DFT results

r2SCAN predicts that orthorhombic LaMg2Pd [Cmcm] has a formation energy of -0.5 eV per atom.